Calculated properties

According to DFT-r2SCAN, SrCd2O3 (space group P-3m1) has an a of 3.473 Å, a lattice parameter c of 8.242 Å, a ρ of 6.952 g/cc and a mean nearest-neighbour distance of 2.414 Å.
At the DFT-r2SCAN level, Zr2FeRh (space group No. 123) shows a min. optical phonon freq. at Γ (imag. as negative) of 101.3 1/cm.
According to DFT-r2SCAN, LaRu2Al2B (space group No. 123) has a phonon contribution to the basal-plane electrical resistivity at 300 K of 34.26 μΩ cm, a ρ_c (phonon-limited, 300 K) of 20.78 μΩ cm, an electron-phonon coupling constant λ of 0.230 and an electron mean free path (EMFP) at 300 K of 9.080 nm.
At the OFR2 level, NbW3Al4 (space group No. 6) shows an electronic density of states near the Fermi level (within about 0.2 eV) of 0.469 states/eV per atom.
According to PET-OMAD-S (machine-learned potential), Mg2Cd3ZnS6 (space group No. 21) has an E_f of -0.9 eV atom⁻¹.
At the RPA@r2SCAN level, ScZn2 (space group No. 191) shows an E_f of -0.4 eV atom⁻¹.
At the DFT-PBEsol level, NaZnP (space group No. 194) shows a min. optical phonon freq. at Γ (imag. as negative) of 68.66 1/cm, a direction-averaged lattice contribution to the thermal conductivity at 300 K of 4.222 W/m-K, an in-plane (⊥ c) lattice thermal conductivity at 300 K of 5.627 W/m-K, a c-axis κ_lat at 300 K of 1.412 W/m-K and a mean phonon thermal conductivity κ_ph at 300 K, excluding phonon-isotope scattering of 4.325 W/m-K.
At the SevenNet-0 (machine-learned potential) level, ordered Mg0.2Zn0.8Te (space group No. 166) shows a mean atomic volume of 25 Å^3/atom.